[LDA] Ge2Sb2SeTe4 in Cm, (010) surface, 11.8 Å film (remark: doubtful: it includes the strain energy of another functional's geometry): E_surf = 0.4 J m-2
[HISS] Ba2HfSe4 (1 0 0) in I4/mmm, No. 139, 5.1 Å thick film (remark: doubtful: it includes the strain energy of another functional's geometry): E_surf = 0.3 J m-2
[MACE-MPA-0 (machine-learned potential)] ordered HgSe0.5Te0.5 (1 1 0) in I-42d, No. 122, 4.5 Å thick film: E_surf = 0.1 J m-2
[HSE06] In3AlN2As2 in Cm, (010) surface, 5.5 Å film (remark: doubtful: it includes the strain energy of another functional's geometry): E_surf = 0.5 J m-2
[MS-B86bl] Fe2RhAu (1 0 0) in I4/mmm, No. 139, 5.7 Å thick film (remark: doubtful: it includes the strain energy of another functional's geometry): E_surf = 2.0 J m-2
[PET-OMat-S (machine-learned potential)] CaMnRuSi2 (1 0 0) in I-4m2, No. 119, 7.9 Å thick film: E_surf = 1.7 J m-2
[r2SCAN] LiSeAsS (0 1 0) in Cm, No. 8, 5.3 Å thick film: E_surf = 0.1 J m-2
[r2SCAN] W2Cr (0 0 1) in Cmcm, No. 63, 4.3 Å thick film: E_surf = 3.3 J m-2